Computed values

Formula  Symmetry  Case  Theory  Surface energy γ [J m-2]
Y15Ag16BiSe32(1-11) surface  P1, #1  -  DFT-r2SCAN  0.54
YScAl(041) surface  Cmcm, #63  -  DFT-r2SCAN  1.34
Au8Zn2Sb(112) surface  C2/m, #12  -  DFT-r2SCAN  0.72
In4Sb2S9(101) surface  P21/m, #11  -  r2SCAN+rVV10  0.30
Ho3CrO6(21-34) surface  R-3, #148  -  r2SCAN+U  1.46
InN  F-43m  (331) surface  DFT-r2SCAN  1.83
SrCaMgTeO6(011) surface  Pc, #7  -  DFT-r2SCAN  1.39
Er2Zr3Sn4  P63/mcm  (10-12) surface  DFT-r2SCAN  1.17